Simulation summary

compound & symmetry & functional & shear modulus [GPa] & modulus of elasticity [GPa] \\
\hline
NiThO3 & Pnma & r2SCAN+U & 74 & 195 \\
Pt14CuGe & P4/mmm & r2SCAN & 60 & 167 \\
KRh2Sb2 & Pnma & r2SCAN+rVV10 & 24 & 65 \\
Sr3CdB8S16 & P2 & r2SCAN & 27 & 69 \\
Ba4Al6O12Te & I-43m & r2SCAN & 42 & 109 \\
L10 PdAg & - & r2SCAN+rVV10 & 47 & 129 \\
chalcopyrite CuInS2 & - & r2SCAN+rVV10 & 26 & 71 \\
Ti2AuO & P63/mmc & r2SCAN & 67 & 178 \\
Mn4Co4Rh4SnSb3 & P4/mmm & r2SCAN & 78 & 205 \\
Sc2Ni3Ga & P63/mmc & PBEsol & 66 & 172 \\
Hf4As8O27 & P1 & r2SCAN & 30 & 63 \\
BiAs3O6 & P4332 & PBEsol & 11 & 27 \\